formula  symmetry  case  method  remark  result
hexagonal gallium mononitride  -  (Li_{Ga}–S_{N}) defect complex, ground-state structure at each charge state q  DD-r2SCAN  not checked against measurements  lowest principal value of the elastic dipole (positive if it expands the crystal) (charge 0) 12.2 eV; middle principal value of the elastic dipole (positive if it expands the crystal) (charge 0) 16.4 eV; highest principal value of the elastic dipole (positive if it expands the crystal) (charge 0) 17.5 eV
diamond cubic elemental silicon  Fd3̄m, no. 227  (In_{Si}–S_{Si}) defect complex, ground-state structure at each charge state q  r2SCAN  -  lowest principal value of the elastic dipole (positive if it expands the crystal) (charge +1, Fermi level at the valence band top) 5.9 eV; middle principal value of the elastic dipole (positive if it expands the crystal) (charge +1, Fermi level at the valence band top) 6.8 eV; highest principal value of the elastic dipole (positive if it expands the crystal) (charge +1, Fermi level at the valence band top) 6.8 eV
zinc-blende ZnS  -  (Cl_{S}–Na_{Zn}) defect complex, ground-state structure at each charge state q  HSE06  not checked against measurements  lowest principal value of the elastic dipole (positive if it expands the crystal) (charge 0) 7.2 eV; middle principal value of the elastic dipole (positive if it expands the crystal) (charge 0) 7.5 eV; highest principal value of the elastic dipole (positive if it expands the crystal) (charge 0) 7.5 eV
C  Fd-3m  Mg on C's site next to interstitial H, in its lowest form at each charge  HSE06  -  lowest principal value of the elastic dipole (positive if it expands the crystal) (charge -1, Fermi level at the valence band top) 24.8 eV; middle principal value of the elastic dipole (positive if it expands the crystal) (charge -1, Fermi level at the valence band top) 42.6 eV; highest principal value of the elastic dipole (positive if it expands the crystal) (charge -1, Fermi level at the valence band top) 46.0 eV
rock-salt magnesium monoxide  -  point defect Re_{Mg}, ground-state structure at each charge state q  HSE06  the supercell may bias an open shell's anisotropy; not checked against measurements  lowest principal value of the elastic dipole (positive if it expands the crystal) (charge +1, Fermi level at the valence band top) 2.5 eV; middle principal value of the elastic dipole (positive if it expands the crystal) (charge +1, Fermi level at the valence band top) 4.2 eV; highest principal value of the elastic dipole (positive if it expands the crystal) (charge +1, Fermi level at the valence band top) 4.2 eV
C-type scandium sesquioxide  -  (N_{O}–Hᵢ) defect complex, ground-state structure at each charge state q  r2SCAN  the pair may not be bound; not checked against measurements  lowest principal value of the elastic dipole (positive if it expands the crystal) (charge -2, Fermi level at the valence band top) 6.0 eV; middle principal value of the elastic dipole (positive if it expands the crystal) (charge -2, Fermi level at the valence band top) 9.0 eV; highest principal value of the elastic dipole (positive if it expands the crystal) (charge -2, Fermi level at the valence band top) 10.2 eV
baddeleyite-type hafnium(IV) oxide  -  (N_{O}–S_{O}) defect complex, ground-state structure at each charge state q  DD-r2SCAN  not checked against measurements  lowest principal value of the elastic dipole (positive if it expands the crystal) (charge -1, Fermi level at the valence band top) -0.2 eV; middle principal value of the elastic dipole (positive if it expands the crystal) (charge -1, Fermi level at the valence band top) 12.3 eV; highest principal value of the elastic dipole (positive if it expands the crystal) (charge -1, Fermi level at the valence band top) 25.3 eV
bixbyite diindium trioxide  Ia3̄, no. 206  (Mg_{In}–Ti_{In}) defect complex, ground-state structure at each charge state q  HSE06  not checked against measurements  lowest principal value of the elastic dipole (positive if it expands the crystal) (charge 0) -13.9 eV; middle principal value of the elastic dipole (positive if it expands the crystal) (charge 0) -13.1 eV; highest principal value of the elastic dipole (positive if it expands the crystal) (charge 0) -12.4 eV
α-quartz silicon(IV) oxide  P3₂21, no. 154  (B_{Si}–S_{O}) defect complex, ground-state structure at each charge state q  DD-r2SCAN  not checked against measurements  lowest principal value of the elastic dipole (positive if it expands the crystal) (charge -1, Fermi level at the valence band top) -2.9 eV; middle principal value of the elastic dipole (positive if it expands the crystal) (charge -1, Fermi level at the valence band top) -1.3 eV; highest principal value of the elastic dipole (positive if it expands the crystal) (charge -1, Fermi level at the valence band top) 9.0 eV
β-trisilicon tetranitride  -  (Ge_{Si}–O_{N}) defect complex, ground-state structure at each charge state q  r2SCAN  not checked against measurements  lowest principal value of the elastic dipole (positive if it expands the crystal) (charge +1, Fermi level at the valence band top) 3.7 eV; middle principal value of the elastic dipole (positive if it expands the crystal) (charge +1, Fermi level at the valence band top) 5.1 eV; highest principal value of the elastic dipole (positive if it expands the crystal) (charge +1, Fermi level at the valence band top) 5.2 eV
wurtzite AlN  P63mc  Ca on Al's site next to Zn on Al's site, in its lowest form at each charge  DD-r2SCAN  the spin is unsure; not checked against measurements  lowest principal value of the elastic dipole (positive if it expands the crystal) (charge +1, Fermi level at the valence band top) 19.7 eV; middle principal value of the elastic dipole (positive if it expands the crystal) (charge +1, Fermi level at the valence band top) 21.2 eV; highest principal value of the elastic dipole (positive if it expands the crystal) (charge +1, Fermi level at the valence band top) 24.3 eV
alpha-Al2O3  R-3c  interstitial Fe, in its lowest form at each charge  r2SCAN  the supercell may bias an open shell's anisotropy; not checked against measurements  lowest principal value of the elastic dipole (positive if it expands the crystal) (charge +1, Fermi level at the valence band top) 13.9 eV; middle principal value of the elastic dipole (positive if it expands the crystal) (charge +1, Fermi level at the valence band top) 13.9 eV; highest principal value of the elastic dipole (positive if it expands the crystal) (charge +1, Fermi level at the valence band top) 28.4 eV
C-type yttrium sesquioxide  -  vanadium on the yttrium site, ground-state structure at each charge state q  DD-r2SCAN  the supercell may bias an open shell's anisotropy; not checked against measurements  lowest principal value of the elastic dipole (positive if it expands the crystal) (charge 0) -13.0 eV; middle principal value of the elastic dipole (positive if it expands the crystal) (charge 0) -13.0 eV; highest principal value of the elastic dipole (positive if it expands the crystal) (charge 0) -10.0 eV
4H-carborundum  -  point defect Crᵢ, in the lowest-lying minimum on its diffusion path  r2SCAN  the supercell may bias an open shell's anisotropy; not checked against measurements  lowest principal value of the elastic dipole (positive if it expands the crystal) (charge +1, Fermi level at the valence band top) 4.0 eV; middle principal value of the elastic dipole (positive if it expands the crystal) (charge +1, Fermi level at the valence band top) 15.5 eV; highest principal value of the elastic dipole (positive if it expands the crystal) (charge +1, Fermi level at the valence band top) 15.5 eV
disilicon dinitride oxide  Cmc2₁, no. 36  (Al_{Si}–P_{Si}) defect complex, ground-state structure at each charge state q  r2SCAN  not checked against measurements  lowest principal value of the elastic dipole (positive if it expands the crystal) (charge 0) 0.5 eV; middle principal value of the elastic dipole (positive if it expands the crystal) (charge 0) 1.2 eV; highest principal value of the elastic dipole (positive if it expands the crystal) (charge 0) 3.1 eV
zinc-blende cadmium(II) telluride  F4̄3m, no. 216  point defect F_{Te}, ground-state structure at each charge state q  DD-r2SCAN  not checked against measurements  lowest principal value of the elastic dipole (positive if it expands the crystal) (charge -1, Fermi level at the valence band top) -11.8 eV; middle principal value of the elastic dipole (positive if it expands the crystal) (charge -1, Fermi level at the valence band top) -10.0 eV; highest principal value of the elastic dipole (positive if it expands the crystal) (charge -1, Fermi level at the valence band top) -6.7 eV
beta-Ga2O3  C2/m  Fe on Ga's site next to Ge on Ga's site, in its lowest form at each charge  HSE06  the supercell may bias an open shell's anisotropy; not checked against measurements  lowest principal value of the elastic dipole (positive if it expands the crystal) (charge 0) 3.0 eV; middle principal value of the elastic dipole (positive if it expands the crystal) (charge 0) 4.6 eV; highest principal value of the elastic dipole (positive if it expands the crystal) (charge 0) 5.3 eV
fcc nickel  -  (Ge_{Ni}–V_{Ni}) defect complex, in the lowest-lying minimum on its diffusion path  RPBE  this method missed its lab check  lowest principal value of the elastic dipole (positive if it expands the crystal) -2.3 eV; middle principal value of the elastic dipole (positive if it expands the crystal) -1.9 eV; highest principal value of the elastic dipole (positive if it expands the crystal) -1.7 eV
body-centered cubic elemental tantalum  -  (Zn_{Ta}–V_{Ta}) defect complex, in the lowest-lying minimum on its diffusion path  r2SCAN  a rival form or path lies close; the same calculation in PBEsol missed its lab check  lowest principal value of the elastic dipole (positive if it expands the crystal) -15.6 eV; middle principal value of the elastic dipole (positive if it expands the crystal) -15.6 eV; highest principal value of the elastic dipole (positive if it expands the crystal) -14.5 eV
rock-salt zirconium(III) nitride  -  (Ge_{Zr}–V_{Zr}) defect complex, in the lowest-lying minimum on its diffusion path  RPBE  a rival form or path lies close; not checked against measurements  lowest principal value of the elastic dipole (positive if it expands the crystal) -2.7 eV; middle principal value of the elastic dipole (positive if it expands the crystal) -1.7 eV; highest principal value of the elastic dipole (positive if it expands the crystal) -1.7 eV
rhombohedral LaAlO3  R-3c  interstitial P, in the lowest form on its migration path  HSE06  rough, as the host's stress is far from linear; depends on the cell's size; a rival form or path lies close; not checked against measurements  lowest principal value of the elastic dipole (positive if it expands the crystal) (charge -1, Fermi level at the valence band top) 27.1 eV; middle principal value of the elastic dipole (positive if it expands the crystal) (charge -1, Fermi level at the valence band top) 35.0 eV; highest principal value of the elastic dipole (positive if it expands the crystal) (charge -1, Fermi level at the valence band top) 52.0 eV
rutile tin(IV) oxide  P4₂/mnm, no. 136  (Sb_{Sn}–V_{Sn}) defect complex, ground-state structure at each charge state q  HSE06  the supercell may bias an open shell's anisotropy; not checked against measurements  lowest principal value of the elastic dipole (positive if it expands the crystal) (charge -2, Fermi level at the valence band top) 1.9 eV; middle principal value of the elastic dipole (positive if it expands the crystal) (charge -2, Fermi level at the valence band top) 5.0 eV; highest principal value of the elastic dipole (positive if it expands the crystal) (charge -2, Fermi level at the valence band top) 10.4 eV
m-zirconium(IV) oxide  -  (La_{Zr}–Ti_{Zr}) defect complex, ground-state structure at each charge state q  HSE06  the supercell may bias an open shell's anisotropy; not checked against measurements  lowest principal value of the elastic dipole (positive if it expands the crystal) (charge -2, Fermi level at the valence band top) 9.1 eV; middle principal value of the elastic dipole (positive if it expands the crystal) (charge -2, Fermi level at the valence band top) 13.2 eV; highest principal value of the elastic dipole (positive if it expands the crystal) (charge -2, Fermi level at the valence band top) 25.6 eV
hafnium zirconate  Pc, no. 7  (C_{O}–Y_{Zr}) defect complex, ordered alloy, ground-state structure in each charge state  DD-r2SCAN  the supercell may bias an open shell's anisotropy; not checked against measurements  lowest principal value of the elastic dipole (positive if it expands the crystal) (charge +2, Fermi level at the valence band top) 10.5 eV; middle principal value of the elastic dipole (positive if it expands the crystal) (charge +2, Fermi level at the valence band top) 16.7 eV; highest principal value of the elastic dipole (positive if it expands the crystal) (charge +2, Fermi level at the valence band top) 23.7 eV